{"compound": "Mo", "space_group": "Im-3m", "system": "freestanding 3-nm-thick (111)-oriented thin film, 33 ML thick", "method": "r2SCAN", "optimized spacing between layers 1 and 2, counted from the top surface [Å]": 0.721, "optimized spacing between layers 2 and 3, counted from the top surface [Å]": 0.709, "optimized spacing between layers 3 and 4, counted from the top surface [Å]": 1.024}
{"compound": "CoSi2", "space_group": "Fm-3m", "system": "free-standing 0.61 nm thick (111) film, 6 atomic layers, both faces Si-terminated and cut 0.77 Å above the next Co layer, with 8.2 Cl atoms/nm² adsorbed in an ordered layer on the top face", "method": "r2SCAN", "optimized spacing between layers 1 and 2, counted from the top surface [Å]": 0.451, "optimized spacing between layers 2 and 3, counted from the top surface [Å]": 0.836, "optimized spacing between layers 3 and 4, counted from the top surface [Å]": 1.513}
{"compound": "TaAs", "space_group": "I41md", "system": "freestanding 0.67-nm-thick (112)-oriented thin film, thickness: 6 atomic layers, surfaces: nonequivalent, top termination: Ta", "method": "r2SCAN", "remark": "magnetic here, unlike the bulk, perhaps spuriously", "optimized spacing between atomic layers 1 and 2 counted from the top surface (negative since the layers have crossed) [Å]": -0.167, "optimized spacing between layers 2 and 3, counted from the top surface [Å]": 2.111, "optimized spacing between layers 3 and 4, counted from the top surface [Å]": 0.511}
{"compound": "WSi2", "space_group": "I4/mmm", "system": "free-standing 2.97 nm thick (101) film, 30 atomic layers, both faces Si-terminated and cut 0.99 Å above the next W layer", "method": "r2SCAN", "optimized spacing between layers 1 and 2, counted from the top surface [Å]": 0.963, "optimized spacing between layers 2 and 3, counted from the top surface [Å]": 0.863, "optimized spacing between layers 3 and 4, counted from the top surface [Å]": 1.016}
{"compound": "ZrN", "space_group": "Fm-3m", "system": "free-standing 1.72 nm thick (111) film, 13 atomic layers, both faces Zr-terminated", "method": "r2SCAN", "remark": "magnetic here, unlike the bulk, perhaps spuriously", "optimized spacing between layers 1 and 2, counted from the top surface [Å]": 1.293, "optimized spacing between layers 2 and 3, counted from the top surface [Å]": 1.279, "optimized spacing between layers 3 and 4, counted from the top surface [Å]": 1.350}
{"compound": "NiAl", "space_group": "Pm-3m", "system": "freestanding 3.04-nm-thick (110)-oriented thin film, thickness: 15 atomic layers, adsorbate: F (ordered, top side only), coverage: 8.6 atoms/nm²", "method": "r2SCAN", "optimized spacing between layers 1 and 2, counted from the top surface [Å]": 2.057, "optimized spacing between layers 2 and 3, counted from the top surface [Å]": 2.023, "optimized spacing between layers 3 and 4, counted from the top surface [Å]": 2.028}
{"compound": "PtSi", "space_group": "Pnma", "system": "freestanding 0.84-nm-thick (100)-oriented thin film, atomic layers: 12, termination: Si on Pt (both surfaces), as-cut outer layer spacing: 0.96 Å", "method": "r2SCAN", "optimized spacing between layers 1 and 2, counted from the top surface [Å]": 0.816, "optimized spacing between layers 2 and 3, counted from the top surface [Å]": 0.113, "optimized spacing between layers 3 and 4, counted from the top surface [Å]": 0.854}
{"compound": "Mo2N", "space_group": "I41/amd", "system": "free-standing 0.64 nm thick (100) film, 3 atomic layers", "method": "r2SCAN", "optimized spacing between layers 1 and 2, counted from the top surface [Å]": 2.102, "optimized spacing between layers 2 and 3, counted from the top surface [Å]": 2.102}
{"compound": "Al3Sc", "space_group": "Pm-3m", "system": "freestanding 0.72-nm-thick (110)-oriented thin film, 5-layer slab, Al-terminated on both sides", "method": "r2SCAN", "optimized spacing between layers 1 and 2, counted from the top surface [Å]": 1.318, "optimized spacing between layers 2 and 3, counted from the top surface [Å]": 1.513, "optimized spacing between layers 3 and 4, counted from the top surface [Å]": 1.513}
{"compound": "NiSi2", "space_group": "Fm-3m", "system": "freestanding 1.24-nm-thick (111)-oriented thin film, 12-atomic-layer slab, Si-terminated on both sides, unrelaxed spacing of 0.78 Å to the subsurface Ni layer, ordered H adlayer of 8 atoms/nm² on the top surface", "method": "r2SCAN", "optimized spacing between layers 1 and 2, counted from the top surface [Å]": 0.859, "optimized spacing between layers 2 and 3, counted from the top surface [Å]": 0.512, "optimized spacing between layers 3 and 4, counted from the top surface [Å]": 1.707}
{"compound": "MoSi2", "space_group": "I4/mmm", "system": "freestanding 0.59-nm-thick (101)-oriented thin film, 6-atomic-layer slab, Si-terminated on both sides, unrelaxed spacing of 0.99 Å to the subsurface Mo layer, ordered Cl adlayer of 7.4 atoms/nm² on the top surface", "method": "r2SCAN", "optimized spacing between layers 1 and 2, counted from the top surface [Å]": 0.746, "optimized spacing between layers 2 and 3, counted from the top surface [Å]": 1.012, "optimized spacing between layers 3 and 4, counted from the top surface [Å]": 0.968}
{"compound": "Al", "space_group": "Fm-3m", "system": "freestanding 0.46-nm-thick (111)-oriented thin film, 2 ML thick", "method": "r2SCAN", "optimized spacing between layers 1 and 2, counted from the top surface [Å]": 2.406}